DFT results

| formula | space group | system | theory | result | experimental value |
|---|---|---|---|---|---|
| Ni3Te2 | P2_1/m | - | DFT-LDA | density of states within about 0.2 eV of the Fermi level 0.819 states/eV per atom | - |
| Zr2Ti3N5 | C2/m | - | PET-OMAD-S (machine-learned potential) | lowest optical phonon at the zone centre (negative if imaginary) 148.5 cm⁻¹ | - |
| rutile TiO2 | P42/mnm | +1.5% biaxial strain in the (001) plane | WC | energy relative to the unstrained cell 5.245 meV/atom; mean in-plane stress, positive in tension 5.351 GPa | - |
| Sc | Im-3m | - | r²SCAN | density of states within about 0.2 eV of the Fermi level 2.265 states/eV per atom; mean Fermi velocity 2.342 10⁵ m/s; shear modulus (Hill average) 14.39 GPa; Young's modulus (Hill average) 39.82 GPa; elastic constant C11 64.97 GPa; elastic constant C12 53.49 GPa | Sc (P63/mmc): Young's modulus = 75.5 GPa (296 K, low reliability); Sc (α, P63/mmc): shear modulus = 29.7 GPa |